SCAN+rVV10 run on KNaCu2Te2 (potassium sodium copper telluride) [No. 164], (11-20) surface, film 8.8 angstroms in thickness finished: VBM depth below vacuum = 4.33 eV
DFT-PBEsol run on Zn2SiO4 [I-42d], Mn substituting for Si, 1 in 4 finished: calculated widest gap in the density of states around E_F = 0.817 eV, calculated energy gap between occupied and unoccupied states = 0.000 eV [experiment: undoped Zn2SiO4 (willemite, R-3): band gap = 5.4 eV]
MACE-MPA-0 (machine-learned potential) run on SrAs2SeS3 [No. 1] finished: S-wave velocity of the polycrystalline material = 1.698 km/s, Debye characteristic temperature from elastic data = 183.9 K
BEEF-vdW run on AuSn2Sb (gold tin antimonide) [No. 160], (11-20) surface, film 4.1 angstroms in thickness finished: density of electronic states g(E) within roughly 0.2 eV on either side of the Fermi level = 0.467 states/eV per atom